Simulation summary

We ran HSE06 on ordered SrIn0.5Ga1.5O4 [R-3m] and found that its calculated bandgap is 3.57 eV.
We ran PBEsol on DyOs2Si2 [I4/mmm] and found that its electronic density of states near the Fermi level (within about 0.4 eV) is 1.357 states/eV per atom, its near-EF spin polarization is -57.16 % and its highest spin magnetic moment among all atomic sites is 4.756 Bohr magnetons.
When cadmium on the copper site (site 1 of 2) in Cu2SbTe3 [Cc] (1 in 12) is calculated with r2SCAN, the unit-cell parameter a is 7.009 angstrom, the lattice constant b is 14.74 angstrom, the lattice parameter c is 7.181 angstrom, the ⟨dNN⟩ (dopant site, 4-fold coordination) is 2.839 angstrom and the ΔV/V (per-atom volumes) is 2.328 %.
We ran vdW-DF2 on mercury on the aluminum site (site 1 of 2) in Al3Ba2 [P-1] (1 in 18) and found that its electronic density of states near the Fermi level (within about 0.4 eV) is 0.626 states/eV per atom.
We ran r2SCAN+rVV10 on a neutral Pb vacancy (site 1 of 3) in SrPb3Ti4O12 [Amm2] (40-atom cell, from the pure elements) and found that its energy of formation is 4.67 eV.
We ran PBEsol on the (100) face of PRuSr [P4/nmm] (8.0 Å film) and found that its calculated bandgap is 0.00 eV.
We ran r2SCAN on a neutral silicon antisite on the titanium site in SiTiZr [P31m] (27-atom cell) and found that its electronic density of states near the Fermi level (within about 0.4 eV) is 0.604 states/eV per atom.
We ran MGGAC on a neutral zirconium self-interstitial in ordered Hf0.25Zr0.5Ti0.25O2 [P-42m] (24-atom cell) and found that its calculated largest energy gap near the Fermi level is 2.648 eV and its calculated energy gap between occupied and unoccupied states is 0.771 eV.
When Al5TaTi4 [P2/m] is calculated with r2SCAN, the calculated bandgap is 0.00 eV.
We ran vdW-DF-cx on the (010) face of Co5IrSc6 [Cmmm] (13.1 Å film) and found that its total magnetic moment per atom is 0.07 μB per atom.
We ran PBEsol on the (100) face of Mo4V3 [I4/mmm] (4.6 Å film) and found that its calculated bandgap is 0.00 eV.
We ran HSE06 on Br substituting for Se in a sheet of CdPSe2S (1 in 12) (remark: doubtful) and found that its work function Φ is 5.75 eV.
We ran HISS on the (010) face of OPb [P2_12_12_1] (8.2 Å film) and found that its calculated bandgap is 3.40 eV. When bulk OPb (α, P4/nmm) is measured, the band gap is 1.96 eV (direct).
When a neutral silver monovacancy (next to 10 Ag and 2 Al) in Ag7Al [C2/m] (32-atom cell, Ag-rich) is calculated with BEEF-vdW (remark: doubtful: it includes the strain energy of another functional's geometry), the energy of formation is 0.47 eV.
When a neutral platinum monovacancy (next to 3 Se and 3 Te) in a sheet of Pt3Se4Te2 (27-atom cell, from the pure elements) is calculated with LDA (remark: doubtful: it includes the strain energy of another functional's geometry), the energy of formation is 2.77 eV.
When the (10-10) face of IrRu5 [P-62m] (4.0 Å film) is calculated with r2SCAN+SOC (remark: doubtful), the electronic density of states near the Fermi level (within about 0.2 eV) is 1.450 states/eV per atom.